- gaseous RhCp(PMe3), name: (cyclopentadienyl)(trimethylphosphine)rhodium: binary-encounter-Bethe (BEB) theory on G0W0 levels//ωB97X-D3(BJ) (remark: not checked against measurements; a ground state's spin is unsure) total EI cross section (8 eV) 0.767 Å², total EI cross section (10 eV) 2.60 Å², total EI cross section (12 eV) 4.67 Å², total EI cross section (15 eV) 8.73 Å², total EI cross section (20 eV) 16.2 Å², total EI cross section (30 eV) 26.4 Å²
- CHOH adsorbed on Ru(0001) precovered with 2.9 PF3 per nm², 1.02 nm² cell: optB88-vdW//rev-vdW-DF2 (remark: the same calculation in rev-vdW-DF2 missed its lab check on clean surfaces; an adsorbed state may be short-lived) ΔE_form with CH4, H2O and H2 gases as the energy reference 1.11 eV
- zinc-blende-type Al0.67Sc0.33N alloyed with Mg and Si at cation fractions of 8.33% and 8.33%, respectively, cell and ions relaxed to zero stress, single Al24Sc16Si4Mg4N48 SQS cell: r²SCAN (remark: not checked against measurements) relative energy with respect to the wurtzite phase 87.0 meV per formula unit
- 4H-carborundum, complex formed by a chlorine substitutional on carbon and a vanadium substitutional on silicon, on the quasi-cubic site of C and the quasi-cubic site of Si, net spin 3 μB at charge +1 and 2 μB at charge 0: r²SCAN (remark: the spin is unsure; such energies were too low in their lab check) vertical transition energy for radiative electron capture, initial charge state +1 0.11 eV, Franck-Condon photoionization energy for electron release from charge 0 0.74 eV, Eem^vert (h⁺ capture, initial q = 0) 1.86 eV, E_abs for hole photoemission to the valence band from q = +1 (vertical) 2.49 eV
- clean GaP(110) slab, reaction Zn(C2H5)2(g) → ZnC2H5* + C2H5* (dissociative adsorption; ZnC2H5 goes to the P atom and C2H5 to the Ga atom) at two bonded surface atoms (bare Ga and bare P), simulation box cross-sectional area: 1.25 nm2: r²SCAN+rVV10 (remark: this method missed its lab check on barriers; no saddle was found; the barrier from the intact adsorbed state is unknown) activation barrier from the start of the path 0.00 eV
- clean (100) surface of Si0.5Ge0.5 with a p(2×2) arrangement of buckled dimers, one impact of a neutral 35 eV Ar atom, perpendicular impact, aimed 0.80 Å laterally from a surface Ge atom at the very top and 1.81 Å from a deeper Ge atom 1.5 Å beneath the top, 0 K slab: r²SCAN (remark: not checked against measurements; not converged with the k-mesh; one trajectory, not a mean) E(relaxed slab) + E(departed species at rest) − E(initial slab) − E(free projectile) 3.68 eV
- reaction Rh(C2H4)2(acac)* → Rh(CH3C(O)CHC(CH2)O)(C2H4)2* + H* on Rh(111) precovered with 1.3 acac per nm², 1.57 nm² cell, acac: acetylacetonate: harmonic transition-state theory on rev-vdW-DF2 (remark: this method missed its lab check on clean surfaces' barriers; any barrier to entering the layer is left out; may be too fast, as any rise to the separated fragments isn't counted) common logarithm of the reaction probability per surface collision from the gas phase at 300 °C, layer blocking not included 0.0
- amorphous phase of In-Ga-Zn-O with 2:1:2 cation stoichiometry, O atom (bonded to 3 In and 1 Ga; 3.67 Å from the defect) at an O vacancy with one H 2.1 Å away (charge -1; as H on metal; the missing O was bonded to 3 In and 1 Zn; the metals nearest to the vacant site are Zn at 1.7 Å, In at 1.7 Å, In at 2.1 Å, In at 2.6 Å and Zn at 3.6 Å): HSE06 on r²SCAN geometries (remark: such values missed their lab check; a learned potential made the glass; it may ionize in a larger cell; metals trap two of the electrons, and in HSE06 such forms are almost never as stable as charge +1) ¹⁷O quadrupolar coupling constant C_Q -2.05 MHz
- scandium trialuminide in No. 221, random substitution of aluminum by silicon, 8% of Al sites, equivalent to 5.8 per 100 total lattice sites: GGA-PBEsol density of states at the Fermi level 0.36 states/(eV atom)
- a shorted capacitor of wurtzite AlN (0001) between Ru(0001) electrodes, 8 cation planes thick, hcp Ru strained to fit the film, abrupt single-domain model, with 2/3 N added for each outermost cation at its top interface: TASK on r²SCAN+rVV10 geometries (remark: not checked against measurements) ΦBn(P↑) − ΦBn(P↓), averaged over both interfaces 0.64 eV
- corundum (aluminium oxide), complex formed by a germanium substitutional on aluminum and a silicon substitutional on aluminum (GeAl–SiAl), charge -1, spin 1/2, about C3 symmetry, nucleus: Al with 6 O at 1.84 to 2.01 Å, 4.47 Å from the atom with the most spin, mean of 3 alike: PBEsol on HSE06 geometries (remark: this charge is never the stable one) quadrupole coupling constant CQ(²⁷Al) 2.39 MHz, ∫(ρ↑ − ρ↓) dV over the atom's Voronoi cell 0.003 electrons
- gas-phase conversion of B(CH3)2(OH) to B(CH3)(OH)2 via protonolysis by H2O with release of CH4: ωB97M-V//ωB97X-D3(BJ) reaction enthalpy ΔHr (298 K) -130.4 kJ mol⁻¹, reaction free energy ΔG at 100 °C and 1 bar -124.4 kJ mol⁻¹, reaction free energy ΔG at 200 °C and 1 bar -122.8 kJ mol⁻¹, reaction free energy ΔG at 300 °C and 1 bar -121.1 kJ mol⁻¹, reaction free energy ΔG at 400 °C and 1 bar -119.4 kJ mol⁻¹
- amorphous Ga-Zn mixed oxide with a molar Ga-to-Zn ratio of 1:1, Ga atom (neighbours O at 1.82, 1.83, 1.83 and 1.86 Å; nearest metal Ga at 3.00 Å; 4.67 Å from the defect) at an O vacancy holding one H (charge 0; as H on metal; the missing O was bonded to 3 Ga; nearest metals Ga at 1.9 Å, Ga at 2.0 Å, Ga at 2.4 Å, Zn at 2.9 Å and Zn at 3.4 Å): r²SCAN (remark: not checked against measurements; a learned potential made the glass; it may ionize in a larger cell; this method's Ga and In couplings were 30 to 70% too small in two measured radicals; the isotropic part lacks core polarization; this form is never the stable one in HSE06) ⁶⁹Ga isotropic hyperfine coupling constant 114 MHz, principal hyperfine parameter Aii(⁶⁹Ga), smallest by absolute value 111 MHz, intermediate-magnitude principal component of the gallium-69 hyperfine interaction 112 MHz, ⁶⁹Ga hyperfine coupling Azz (largest-magnitude principal value) 118 MHz
- ZrN (100) surface, bare before adsorption, with 9.5 × 10¹⁴ Cl atoms/cm² adsorbed, removal of one surface atom as ZrCl(g), periodic surface cell, 0.84 nm² in area: r²SCAN+rVV10 (remark: not checked against measurements; an upper bound) energy required for removal at the least strongly held site found, any ligands being taken from the surface 7.74 eV
- amorphous In-Ga-Zn oxide (In:Ga:Zn = 3:1:1), metal atom (of those within 4 Å) whose 1s level changes most at an O vacancy (charge +2): r²SCAN (remark: such values missed their lab check; a learned potential made the glass; some sites include a lasting rearrangement of the glass) average magnitude of C_Q(⁶⁷Zn) over 8 such Zn sites 41.4 MHz, unsigned ⁶⁷Zn QCC (C_Q), min. over 8 Zn sites 21.9 MHz, ⁶⁷Zn C_Q magnitude (max of 8 Zn sites) 51.6 MHz, site-to-site variation in the absolute ⁶⁷Zn quadrupole coupling constant C_Q (1σ, 8 zinc sites) 10.5 MHz, size of the quadrupole coupling C_Q of ⁶⁷Zn, mean over the 3 sites where it's bonded to 3 O 47.6 MHz, size of the quadrupole coupling C_Q of ⁶⁷Zn, mean over the 5 sites where it's bonded to 4 O 37.7 MHz
- a-In2O3, In atom (bonded to 6 O at 2.06 to 2.29 Å), quenched sample no. 6, free of defects: r²SCAN with semicore states (remark: such values missed their lab check, which had only other elements; a learned potential made the glass) C_Q(¹¹⁵In) 161 MHz